| Formula | Symmetry | System | Theory | Result |
|---|---|---|---|---|
| hexagonal intermetallic Zr6FeAl2 | #189 | - | r2SCAN | theoretical density 5.98 g/cm3; energy relative to the most stable decomposition products 40 meV per atom; cohesion energy 5.37 eV/atom; N(EF) 0.97 per eV per atom |
| BiRh3S6 | P2/c | - | r2SCAN+rVV10 | theoretical density 6.44 g/cm3; energy relative to the most stable decomposition products 68 meV per atom; cohesion energy 4.38 eV/atom |
| ThVO3 | Pnma | - | r2SCAN+U | theoretical density 8.69 g/cm3; energy relative to the most stable decomposition products 85 meV per atom |
| Ca2Sc2O5 | P21/m | - | r2SCAN | theoretical density 3.75 g/cm3; energy relative to the most stable decomposition products 64 meV per atom; cohesion energy 6.46 eV/atom |
| LuCr4Si2 | Pnnm | - | r2SCAN | theoretical density 6.95 g/cm3; cohesion energy 4.27 eV/atom; N(EF) 0.774 per eV per atom |
| CuMg2AlTe4 | I-4 | - | r2SCAN | theoretical density 4.42 g/cm3; energy relative to the most stable decomposition products 19 meV per atom; cohesion energy 3.22 eV/atom |
| K2Mn7Fe4O20(OH)2 | Cm | - | r2SCAN+U | theoretical density 4.57 g/cm3; energy relative to the most stable decomposition products 34 meV per atom |
| BaCuN | Pnma | no spin | r2SCAN | theoretical density 5.69 g/cm3; cohesion energy 4.06 eV/atom |